First-principles data

At the DFT (PBEsol) level, ordered Ge0.5Si0.5O2 in #5 shows a calculated band gap of 4.12 eV. At the DFT (PBEsol) level, B substituting for Si (site 1 of 2) in SnSi3O8 in Cmmm (1 in 6) shows a calculated widest gap near the Fermi level of 2.864 eV and a calculated gap between filled and empty levels of 0.000 eV. At the DFT-LDA level, a neutral Ti vacancy (next to 12 Co and 4 Ti) in Ti3NbCo8 in P-4m2 (24-atom cell, from the pure elements) (remark: doubtful: it includes the strain energy of another functional's geometry) shows a formation energy of 3.32 eV. According to r²SCAN+rVV10, the P_Te defect (3-fold site) in PbSb2Te4 in #166 (1 out of 16) has a substitution energy of 1.07 eV.